Simulation summary

DFT-HSE06 gives a CaMg2Ir(1 1 0) slab (space group #63) (t_film = 11.7 Å) an E_vac − E_F of 3.48 eV.

DFT-r2SCAN predicts that a RhPdO2(10-10) slab (space group #166) (t_film = 3.5 Å) has an E_vac − E_F of 5.35 eV.

DFT-HSE06 predicts that the (010) surface of La3GaSi (space group P21/m) (9.7 Å film) has an E_vac − E_F of 3.15 eV.

r2SCAN+SOC gives the (11-20) surface of TiNb3C2P2 (space group P3m1) (4.9 Å film) an E_vac − E_F of 4.21 eV.

DFT-PBEsol gives the (111) surface of L12 AgCu3 (space group Pm-3m) (8.6 Å film) an E_vac − E_F of 4.84 eV.

DFT (LDA) predicts that an AlSn4(0 0 1) slab (space group #68) (t_film = 13.2 Å) has an E_vac − E_F of 4.45 eV.

HISS predicts that a V2Rh3(0 1 0) slab (space group #71) (t_film = 7.1 Å) has an E_vac − E_F of 4.44 eV.

r2SCAN+rVV10 predicts that a PdNi3GeSi(11-20) slab (space group #156) (t_film = 5.9 Å) has an E_vac − E_F of 4.87 eV.

DFT-PBEsol predicts that an AuO(1 1 0) slab (space group #14) (t_film = 10.9 Å) has an E_vac − E_F of 6.34 eV.

DFT-HSE06 gives a CaYPt4In2(11-20) slab (space group #187) (t_film = 6.8 Å) an E_vac − E_F of 3.82 eV.

DFT-HSE06 predicts that an Au5Zn4Ge(1 0 1) slab (space group #123) (t_film = 9.4 Å) has an E_vac − E_F of 4.11 eV.

SCAN+rVV10 predicts that the (100) surface of Th2NSbO (space group I-4m2) (6.0 Å film) has an E_vac − E_F of 2.72 eV.

DFT-HSE06 predicts that a (110) film of MoRu3Si2 (about 8 Å thick (on the ordered crystal's own axes), with Co for the outermost Ru) has an E_vac − E_F of 4.70 eV.

DFT-HSE06 predicts that an Ag3CuAl2(1 1 0) slab (space group #99) (t_film = 8.6 Å) has an E_vac − E_F of 4.33 eV.

r2SCAN+SOC predicts that a BaGa3Al(1 0 0) slab (space group #107) (t_film = 11.4 Å) has an E_vac − E_F of 3.51 eV.

DFT (LDA) gives a sheet of HfTaSSe3 (space group #6) (number of layers: 1) (remark: doubtful) an E_vac − E_F of 5.24 eV.

DFT-PBEsol predicts that a Pb3SnS4(0 1 0) slab (space group #12) (t_film = 6.2 Å) (remark: doubtful) has an E_vac − E_F of 3.84 eV.

HISS gives a BaCa2Mg2Sn2(10-11) slab (space group #166) (t_film = 4.3 Å) an E_vac − E_F of 3.18 eV.

DFT-HSE06 predicts that a Mn2AuN(11-20) slab (space group #166) (t_film = 8.6 Å) (remark: doubtful) has an E_vac − E_F of 4.06 eV.

DFT-PBEsol gives a gallium dopant on a platinum site in a sheet of PtSe2 (platinum(IV) selenide) (1 of 12 replaced) an E_vac − E_F of 5.69 eV.

DFT-r2SCAN gives an α-tungsten monoboride(1 0 0) slab (space group #141) (t_film = 4.7 Å) an E_vac − E_F of 4.55 eV.

DFT-HSE06 predicts that the (010) surface of Y6As5Bi (space group C2/m) (12.4 Å film) has an E_vac − E_F of 3.72 eV.

DFT-HSE06 predicts that the (110) surface of MgScRhPd (space group F-43m) (4.5 Å film) has an E_vac − E_F of 3.87 eV.

DFT-PBEsol gives a (100) film of Zr2PtSi2Ge (around 8 Å in thickness, indices relative to the ordered structure's axes) an E_vac − E_F of 4.21 eV.